Calculated properties

- symmetric [1-210]-tilt grain boundary on (20-21) in hcp Ru, tension normal to the boundary at 0 K, lateral lattice fixed, 44-site bicrystal, minimum width 2.7 Å, boundary spacing 13 Å, 450 eV cutoff: RPBE (remark: not checked against measurements; usually a few % past an instability) highest normal stress reached in ideal tensile deformation 33.4 GPa
- α-quartz GeO2 [#152], Hf_{Ge} center, q = 0: DFT-r2SCAN (remark: such values missed their lab check) mean initial-state O 1s binding energy shift of 4 atoms at 1.9 Å from the defect centre, relative to the pristine crystal -0.58 eV, mean initial-state O 1s binding energy shift of 2 atoms at 3.3 Å from the defect centre, relative to the pristine crystal 0.14 eV, mean initial-state Ge 2p binding energy shift of 4 atoms at 3.3 Å from the defect centre, relative to the pristine crystal -0.16 eV, mean initial-state O 1s binding energy shift of 2 atoms at 3.4 Å from the defect centre, relative to the pristine crystal -0.08 eV, mean initial-state O 1s binding energy shift of 2 atoms at 3.7 Å from the defect centre, relative to the pristine crystal -0.01 eV, ΔEB(O 1s) w.r.t. perfect bulk (initial-state approx., 1 atom, 4.1 Å from defect center) 0.01 eV
- beta-Ga2O3 [#12], (Ca_{Ga}–H_{i}) defect complex, charge 0, on the Ga site with 6 O at 1.94 to 2.07 Å, atom: O with 2 Ga at 1.79 to 1.80 Å and 1 Ca at 2.15 Å, 2.2 Å from the defect: HSE06 ΔSCF on r2SCAN geometries (remark: such values missed their lab check) oxygen 1s core-electron binding energy minus its value at the same site in the defect-free lattice -0.75 eV, O 1s core-level binding energy shift relative to the average over O sites in the perfect crystal -0.62 eV
- monoclinic HfO2, (N_{O}–Zr_{Hf}) defect complex, charge 0, spin 1/2, on the O site with 3 Hf at a mean 2.08 Å, about C1 symmetry, nucleus: Hf with 6 O at 2.06 to 2.26 Å and 1 N at 2.11 Å, 2.11 Å from the atom with the most spin: r2SCAN on HSE06 geometries (remark: this charge is never the stable one) integrated spin magnetization in the atom's Voronoi volume 0.003 electrons
- one Ta atom on free-standing monolayer h-BN with a single B vacancy, at 4% biaxial tension: r2SCAN+rVV10 (remark: this method missed its lab check) −ΔE_ads at the most stable site, relative to the free atom 12.15 eV, ETS (through-sheet penetration, free atom = 0) -11.91 eV, energy at the most stable site relative to bulk Ta -3.84 eV, saddle-point energy for Ta permeation through the sheet, relative to bulk Ta -3.60 eV, energy of the lowest-energy site referenced to the adatom on the pristine sheet -11.02 eV, energy at the through-sheet saddle point with respect to an adatom on the defect-free sheet -10.79 eV
- Ir(C2H4)2(acetylacetonate) adsorbed on the Ir(111) surface pre-covered by 7.4 O atoms per nm², 1.61 nm² cell, acac: acetylacetonate: rev-vdW-DF2 longest C-O bond length in the adsorbate 1.43 Å
- OH-terminated amorphous SiO2 (4.1 OH nm⁻²), reaction O-H* + O-Zr(OH)3* → (O)2Zr(OH)2* + H2O (condensation; following O-H* + ZrCl4 → O-ZrCl3* + HCl and then O-ZrCl3* + H2O → O-ZrCl2(OH)* + HCl and then O-ZrCl2(OH)* + H2O → O-ZrCl(OH)2* + HCl and then O-ZrCl(OH)2* + H2O → O-Zr(OH)3* + HCl; the grafted Zr is bonded to one O and one OH of the surface), in-plane supercell area of 1.45 nm²: r2SCAN+rVV10 (remark: one patch of a glass that a learned potential made) energy of the slab's highest occupied state with respect to vacuum prior to reaction -7.45 eV, pre-reaction slab LUMO (vs. vacuum) -1.71 eV, outward dipole moment of the cell at the transition state relative to the unreacted surface 0.07 e Å
- corundum (Al2O3), Ta_{Al} center, charge -3, spin 1/2, about C1 symmetry, nucleus: Al with 4 O at 1.80 to 2.12 Å, 2.67 Å from the atom with the most spin: DFT-HSE06 (remark: this charge is never the stable one) quadrupole coupling constant CQ(²⁷Al) 9.13 MHz, quadrupolar asymmetry parameter ηQ 0.72, integrated spin magnetization in the atom's Voronoi volume 0.042 electrons, net s-electron spin within the atom's projector augmented-wave sphere 0.002 electrons, integrated p spin density inside the atomic PAW sphere 0.007 electrons, Nd↑ − Nd↓ in the atom's PAW sphere 0.005 electrons
- Au_6 on single-layer MoSe2, lowest-energy structure lying parallel to the surface: r2SCAN+rVV10 (remark: the flat form isn't level) shortest Au-Au distance in the cluster 2.62 Å, d_min(Se_surf) 2.57 Å, Σq_Bader over the cluster atoms -0.18 e, net spin magnetisation of the cluster by Hirshfeld partitioning 0.0 μB, energy to detach the cluster from the support with its shape held frozen (positive if bound) 2.68 eV
- wurtzite AlN [P63mc], Se on N's site, charge 0, spin 1/2, about Cs symmetry: DD-PBE0 on HSE06 geometries net unpaired spin on all aluminum atoms combined 0.64 electrons, net unpaired spin on all nitrogen atoms combined 0.36 electrons, net unpaired spin on all selenium atoms combined 0.00 electrons
- adlayer of NH2 on aluminum-terminated ZrAl3(110) with the D0₂₃ structure, in-plane cell area 1.47 nm²: rev-vdW-DF2 (remark: not checked against measurements; the surface itself rearranges; may be far too high, as forms that rebuild the surface were set aside) adsorbate formation energy averaged over the layer, 12.2 nm⁻², with chemical potentials set by NH3(g) and H2(g) -0.66 eV, adsorbate formation energy averaged over the layer, 14.3 nm⁻², with chemical potentials set by NH3(g) and H2(g) -0.55 eV, adsorbate formation energy averaged over the layer, 16.3 nm⁻², with chemical potentials set by NH3(g) and H2(g) -0.27 eV
- (0001)-oriented beta-Si3N4 with surface concentrations of 6.0 NH2/nm2 and 6.0 NH/nm2, reaction N-GaEt2* + NH3 + NH3 → N-GaEt(NH2)* + C2H6 + NH3 (co-reactant's ligand exchange; following N-H* + GaEt3 → N-GaEt2* + C2H6; the grafted Ga is bonded to one N and one NH2 of the surface), in-plane supercell area of 1.50 nm²: rev-vdW-DF2//r2SCAN+rVV10 (remark: not checked against measurements) joint adsorption energy of both molecules before reaction, negative if bound -0.77 eV, reaction energy from separated reactants to separated products at the most favorable site found -0.78 eV, ΔE_rxn from separated reactants to products still adsorbed on the surface -0.91 eV
- (01-12)-oriented InF3 surface, ligand transfer F* + HCOOH → HCOO* + HF, which hands HCOO to a top In atom (originally bonded to 6 F), surface area of 1.17 nm² per cell: ωB97M-V//r2SCAN+rVV10 (remark: r2SCAN+rVV10 missed its lab check on barriers; a lower path may exist; the barrier may be largely the molecule's release from another site; the product has a lower form) overall energy barrier, desorption included (largest energy rise from any state to any later state) 1.15 eV
- an O vacancy near the interface of HfO2 on GaN(0001), 3.3 Å into the amorphous HfO2 from interface 1, the Ga face, (0001), of GaN against HfO2, at a site bonded to 4 Hf: TASK (remark: one site in one model; one charge is only metastable; not converged with the cell's size; the same calculation in HSE06 missed its lab check) (-1/-2) charge transition level above the VBM of GaN 3.16 eV
- unfunctionalized GaN(10-10), ordered monolayer of the carboxylic acid C12H24O2 (R-COOH → RCOO* + H*, R = undecyl, H* on a surface anion), 2.43 × 10¹⁴ molecules/cm², 2 per cell: BEEF-vdW on rev-vdW-DF2 geometries (remark: not checked against measurements) SAM formation energy per molecule vs the unfunctionalized surface and gas-phase precursor (negative if exothermic) -3.79 eV
- Ni3Si [Pm-3m], Ge migration by the vacancy mechanism, starting from Ge on Ni's site and a vacancy of Ni, whose lowest pair has Ge moved to Si's site: optB86b-vdW on r2SCAN geometries (remark: the same calculation in r2SCAN missed its lab check; an upper bound) extrinsic diffusion activation energy (fixed vacancy concentration) 0.68 eV
- gaseous PO(OMe)2, name: dimethoxooxophosphorus: binary-encounter-Bethe (BEB) theory on G0W0 levels//ωB97X-D3(BJ) (remark: not checked against measurements) electron-impact TICS at 10 eV 0.0568 Å², electron-impact TICS at 12 eV 0.246 Å², electron-impact TICS at 15 eV 1.24 Å², electron-impact TICS at 20 eV 3.85 Å², electron-impact TICS at 30 eV 8.19 Å², electron-impact TICS at 50 eV 12.3 Å²
- reaction Ni(CH2CHCH2)2* → Ni(CH2CHCH2)(CH2CHCH)* + H* on Si-terminated NiSi2(111) precovered with 7.8 H per nm², in-plane cell area 1.15 nm²: harmonic transition-state theory on rev-vdW-DF2 (remark: this method missed its lab check on clean surfaces' barriers; the layer rearranges into a higher form than its reference, and a lower one may exist; the barrier may be too high, as the path starts above the reactants' lowest state; may be too fast, as any rise to the separated fragments isn't counted) log10 of the rate constant of the forward reaction in s⁻¹ at 200 °C -3.8, log10 of the rate constant of the forward reaction in s⁻¹ at 300 °C -0.9, log10 of the rate constant of the forward reaction in s⁻¹ at 400 °C 1.2
- Ru(CO)4/RuAl(100) (Al termination, CO precoverage 7.4 nm⁻²), in-plane cell area 1.07 nm²: r2SCAN+rVV10//rev-vdW-DF2 (remark: the same calculation in rev-vdW-DF2 missed its lab check on clean surfaces; an adsorbed state may be short-lived; it may split as it lands) change in adsorption energy relative to the clean surface (positive = weaker binding) 0.41 eV
- amorphous indium zinc oxide with an atomic In:Zn ratio of 1:2, O atom (bonded to 1 In and 3 Zn; 2.88 Å from the defect) at an O vacancy (charge +2; the missing O was bonded to 4 Zn; nearest metals Zn at 2.0 Å, Zn at 2.1 Å, Zn at 2.3 Å, Zn at 2.5 Å and Zn at 3.5 Å): DFT-r2SCAN (remark: such values missed their lab check; a learned potential made the glass; includes a lasting rearrangement of the glass) ¹⁷O quadrupolar coupling constant C_Q 1.70 MHz, ηQ 0.24
- amorphous indium gallium oxide with an atomic In:Ga ratio of 1:5, H atom (neighbours Ga at 1.58 Å (which has 4 O); nearest O at 2.46 and 2.54 Å) at an O vacancy holding one H (charge 0; as H on metal; the missing O was bonded to 3 Ga; nearest metals Ga at 1.8 Å, Ga at 2.1 Å, Ga at 2.1 Å, In at 3.2 Å and Ga at 3.4 Å): LAK on r2SCAN geometries (remark: a learned potential made the glass; it may ionize in a larger cell; this form is never the stable one in HSE06) s-channel spin population in the atom's projector augmented-wave sphere 0.019 electrons
- short-circuited Au(001)/PbZr0.5Ti0.5O3(001)/Au(001) capacitor with a tetragonal P4mm film, film of 17 cation planes with (Zr,Ti)O2 termination, ordered alloy, fcc Au strained to match the film, sharp interfaces with a single domain: r2SCAN+rVV10 (remark: the same calculation in HSE06 missed its lab check; sensitive to the k-mesh) electron Schottky barrier height with polarization pointing away from the interface 2.05 eV, EC − EF at the interface that the polarisation points towards 0.83 eV, hole Schottky barrier height with polarization pointing away from the interface 0.77 eV, Schottky barrier for holes ΦBp (P toward the contact) 1.98 eV
- MoSi2 [#139], interstitial Cl (Cl_{i}) diffusion, Cl displacing Si from its site, fast in-plane direction in (001), HCl and H2 each at 1 bar, dilute, no compound formed: RPBE + harmonic transition-state theory on rescaled r2SCAN geometries and vibrations (remark: not checked against measurements; one saddle of the network is mostly a move of host atoms, with an assumed prefactor) log₁₀ of the permeability Φ (atoms m⁻¹ s⁻¹) at 100 °C -120.6, log₁₀ of the permeability Φ (atoms m⁻¹ s⁻¹) at 400 °C -59.1, log₁₀ of the permeability Φ (atoms m⁻¹ s⁻¹) at 800 °C -30.5
- gaseous ScCp2Br, name: bromobis(cyclopentadienyl)scandium: ωB97M-V//ωB97X-D3(BJ) (remark: not checked against measurements) first vertical ionization energy 8.30 eV, ionization energy (adiabatic) 8.09 eV, E(neutral) − E(anion) with both at the neutral equilibrium geometry 0.54 eV, EA_adiab 0.81 eV, vertical detachment energy (VDE) of the anion 0.83 eV
- cubic BAs [F-43m], interstitial P, charge +1: DFT-PBEsol (remark: from a small supercell, whose images affect the defect strongly) 3rd shortest P–As interatomic distance 2.71 Å, spring constant for stretching between phosphorus and the 3rd closest arsenic atom 4.2 eV/Å², d(P–B) for the 4th nearest B atom 2.72 Å, P–B stretching force constant for the 4th nearest B atom 0.2 eV/Å²
- 4H-SiC [P63mc], F on C's site next to a vacancy of C, on the hexagonal site of C and the quasi-cubic site of C, net spin 0 μB at charge +1 and 1 μB at charge 0, in a metastable form at charge 0: DFT-r2SCAN (remark: it has rearranged away from the named sites; such values missed their lab check) E_rel (q = +1, from the q = 0 geometry) 0.47 eV, S (q = +1, from the q = 0 geometry) 9.8, effective phonon energy ħΩ in charge state +1, along the +1/0 configuration coordinate 42 meV, E_rel (q = 0, from the q = +1 geometry) 0.43 eV, S (q = 0, from the q = +1 geometry) 8.6, effective phonon energy ħΩ in charge state 0, along the +1/0 configuration coordinate 44 meV
- third transition state in the aqueous cleavage of the Si-O bond of SiF3-OSiH3 (a cluster model of SiO2) by water (helped by acetic acid), 3 further explicit waters, etchant at 1 mol/L, associative path; at this point: 2 H transfers: ωB97M-V/SMD//B3LYP-D4 Si(central)–O(leaving) Wiberg index 0.44, IAO partial charge of the central Si 1.96 e, charge of the departing O atom in the intrinsic atomic orbital basis -0.88 e
- ZB Zn0.67Mg0.33O containing silicon dopants on 2.08% of cation sites and compensating cation vacancies at a site fraction of 2.08%, σ = 0, single SQS configuration, Zn30Mg16SiO48: DFT-PBEsol (remark: not checked against measurements) unit-cell parameter a 4.550 Å
- zinc-blende GaAs [F-43m], As on Ga's site next to interstitial H, net spin 0 μB at charge +1 and 1 μB at charge 0, in a metastable form at charge +1: DD-r2SCAN (remark: one charge is never the lowest (negative U); from an extrapolated curve; such barriers missed their lab check, and real ones can be far lower) classical barrier to electron trapping by the defect in charge state +1, from configuration-coordinate curves 0.73 eV
- monoclinic HfO2(010) between platinum(111) electrodes, Pt atom (bonded to 1 C at 1.98 Å, 6 Pt at 2.70 to 3.08 Å and 1 Hf at 3.06 Å; bonded to the added C; 0.3 Å outside the electrode's outer plane) at C on O's site (1.3 Å outside the electrode's outer plane) in a stack: LAK ΔSCF on r2SCAN geometries (remark: atoms' shifts narrowly missed their lab check; one small model of the interface; atoms move off their sites) Pt 4f core-level shift relative to the mean binding energy inside the defect-free electrode 0.75 eV
- a free-standing (010) film of 4 cation layers cut from antipolar orthorhombic (Pbca) ZrO2, indexed on a 10.1 × 5.3 × 5.1 Å cell, bare: PBEsol on r2SCAN+rVV10 geometries (remark: not checked against measurements; it may have no barrier to the lower form; only metastable) surface energy per unit area (mean of both faces) 1.54 J m-2, energy measured from that of the bulk P21/c monoclinic structure 656.6 meV per cation, absolute electrostatic potential energy difference between the vacuum regions on either side of the slab 0.00 eV
- the reaction SiI2N(CH3)2* → SiIN(CH3)2* + I* on Si/Ti-terminated Ti5Si3(0001): rev-vdW-DF2 (remark: this method missed its lab check; the program warned about an electronic state) Ea from the adsorbed reactant 0.71 eV